Relaxed structures from a DFT study of the reaction Si2H6* → 2 SiH3* on Si-terminated Mo3Si(110) precovered with 3.7 PF3 per nm²

They can include metastable forms and reference structures, such as a clean host or a free molecule. Learned potentials proposed many of the starting structures, and made any amorphous part.

A slab (F15Mo48P5Si24), relaxed in rev-vdW-DF2 with the first 32 atoms held:
92
Lattice="11.9807 0 0 -3.9936 11.2955 0 0 0 25" pbc="T T F"
Si 5.99 0 6
Si 9.984 1.412 6
Si 1.997 2.824 6
Si 5.99 4.236 6
Si -1.997 5.648 6
Si 1.997 7.06 6
Si 5.99 8.472 6
Si -1.997 9.884 6
Mo 0.499 0.706 6.865
Mo 3.494 0.706 6.865
Mo -0.499 3.53 6.865
Mo 8.486 3.53 6.865
Mo 4.493 6.354 6.865
Mo 7.488 6.354 6.865
Mo 0.499 9.178 6.865
Mo 3.494 9.178 6.865
Mo 7.987 0.706 7.729
Mo 5.99 2.118 7.729
Mo 3.994 3.53 7.729
Mo 1.997 4.942 7.729
Mo 0 6.354 7.729
Mo -1.997 7.766 7.729
Mo 7.987 9.178 7.729
Mo 5.99 10.589 7.729
Mo 1.498 2.118 8.594
Mo 10.483 2.118 8.594
Mo 6.489 4.942 8.594
Mo 9.485 4.942 8.594
Mo 2.496 7.766 8.594
Mo 5.491 7.766 8.594
Mo -1.498 10.589 8.594
Mo 1.498 10.589 8.594
Si 3.99 1.404 9.422
Si 8 2.825 9.424
Si -0.008 4.242 9.443
Si 3.99 5.663 9.422
Si -0.003 8.484 9.448
Si 4.001 9.876 9.445
Si -3.983 11.293 9.449
Si 7.986 7.057 9.46
Mo 9.473 0.595 10.31
Mo 6.583 0.769 10.309
Mo 5.424 3.433 10.297
Mo 2.528 3.642 10.3
Mo 1.401 6.306 10.309
Mo -1.458 6.433 10.314
Mo -2.547 9.107 10.323
Mo 6.553 9.237 10.325
Mo 2.022 0.737 11.143
Mo 0.007 2.126 11.139
Mo 5.97 6.33 11.141
Mo 0.02 10.62 11.148
Mo 9.978 3.516 11.152
Mo 7.968 4.921 11.154
Mo 3.981 7.757 11.16
Mo 2.001 9.185 11.152
Mo 4.456 2.067 12.118
Mo 7.551 2.211 12.064
Mo 3.559 5.029 12.062
Mo -0.396 7.931 12.248
Mo 0.41 4.811 12.258
Mo 8.345 7.577 12.261
Mo 4.404 10.469 12.263
Mo 7.62 10.758 12.252
Si 2.071 2.896 12.649
Si -1.924 5.728 12.637
Si -2.053 9.803 12.634
Si 6.029 0.089 12.668
Si 9.905 1.336 12.656
Si 5.931 4.152 12.666
Si 1.945 6.954 12.662
Si 6.039 8.57 12.655
P 0.298 4.498 14.62
P 7.888 6.962 14.558
P -0.176 8.423 14.592
P 4.189 10.365 14.634
P -3.914 11.282 14.562
F 1.162 1.123 14.808
F 6.59 6.077 14.802
F 0.143 9.927 14.978
F -0.56 3.258 15.091
F 3.04 9.436 15.194
F 8.866 6.018 15.375
F 7.88 0.35 15.505
F 10.959 0.576 15.535
F 1.584 4.244 15.504
F 0.957 7.782 15.491
F -0.38 5.54 15.594
F -1.367 8.207 15.605
F 5.333 9.768 15.552
F -3.29 10.265 15.591
F 7.603 7.986 15.716
